wz-AlN with a cation-site La concentration of 8.33%, (0001)-oriented film at -2% biaxial strain, single Al44La4N48 special quasirandom structure by HSE06 on r2SCAN+rVV10 geometries (remark: this method missed its lab check) => calculated band gap (counting any defect levels) 4.3 eV
Pca2₁ HfO2 with an uncompensated oxygen-vacancy concentration of 1.56% of the O sublattice, (111) film, biaxial misfit strain +2%, Hf32O63 computational cell by HSE06 on r2SCAN+rVV10 geometries (remark: not checked against measurements) => calculated band gap (counting any defect levels) 2.6 eV